First-principles data

formula, symmetry, method, effective mass of electrons [m0]
CsCaBrCl2, P4/mbm, r2SCAN meta-GGA, 0.73